First-principles data

Formula & Symmetry & Case & Method & Result \\
\hline
Mn2Ga2Si & - & (0001) film, about 10 Å thick (on the ordered crystal's own axes), with Pb for the outermost Ga & vdW-DF-cx & magnetization M 0.61 μB/atom \\
Cs$_{2}$AgCuBr$_{6}$ & I4/mmm & (100) facet, thickness t = 11.1 Å & SOGGA & ionisation energy 6.01 eV \\